DFT results

r2SCAN run on W2MoSi6 in C2/m, -0.5% biaxial strain in the (010) plane (remark: without LO-TO splitting) finished: highest optical phonon frequency at Γ = 463 cm-1
r2SCAN run on LaFeSi in P4/nmm, -4.5% uniaxial strain along [001] (remark: without LO-TO splitting) finished: highest optical phonon frequency at Γ = 374 cm-1
PBEsol run on hcp Cu in P63/mmc, -2.4% biaxial strain in the (11-20) plane (remark: without LO-TO splitting) finished: highest optical phonon frequency at Γ = 287 cm-1
r2SCAN run on silver selenide (Ag2Se) in I4/mmm (remark: without LO-TO splitting) finished: highest optical phonon frequency at Γ = 72 cm-1
GFN1-xTB (tight binding) run on Ga3Al3NP5 in Cm (remark: without LO-TO splitting) finished: highest optical phonon frequency at Γ = 456 cm-1
PET-OMat-S (machine-learned potential) run on ordered In0.2Ga0.8P in R3m (remark: without LO-TO splitting) finished: highest optical phonon frequency at Γ = 372 cm-1
PET-OMAD-S (machine-learned potential) run on ordered Hf0.5Ti0.5N in P4/mmm (remark: without LO-TO splitting) finished: highest optical phonon frequency at Γ = 571 cm-1
SevenNet-0 (machine-learned potential) run on CaTiO2Te in P3m1, +2.25% shear strain between [0001] and [1-100] (remark: without LO-TO splitting) finished: highest optical phonon frequency at Γ = 530 cm-1
PBEsol run on YRh3C in Pm-3m (remark: without LO-TO splitting) finished: highest optical phonon frequency at Γ = 373 cm-1
PBEsol run on rock-salt SrS in Fm-3m (remark: without LO-TO splitting) finished: highest optical phonon frequency at Γ = 185 cm-1; vs observed: zone-centre TO phonon = 194 cm⁻¹ (NaCl type)
vdW-DF-cx run on β-CoAl (remark: without LO-TO splitting) finished: highest optical phonon frequency at Γ = 338 cm-1
PBEsol run on CsCl-type PdAl, under 20 GPa pressure (remark: without LO-TO splitting) finished: highest optical phonon frequency at Γ = 298 cm-1